Calculated properties

[PBEsol] AlInCO in R3m, rhombohedral, at 20 GPa: volume = 12.4 Å³/atom
[LDA] MgZnO₂ in P3m1, trigonal, -1% biaxial strain in the (0001) plane: hole mass (harmonic mean over directions) = 0.890 m_e, energy relative to the unstrained cell = 1.662 meV/atom, mean in-plane stress, positive in tension = -2.204 GPa